Computed values

reaction Mo(PhMe)2(g) + 10 CH3OH(g) → Mo(s) + 10 CO(g) + 14 CH4(g) by r²SCAN+rVV10//rev-vdW-DF2 (remark: this method missed its lab check, putting depositions too far uphill) → electronic reaction energy 0.83 eV, reaction free energy with each gas at 1 bar (200 °C) -9.33 eV, reaction free energy with each gas at 1 bar (300 °C) -11.14 eV, reaction free energy with each gas at 1 bar (400 °C) -12.94 eV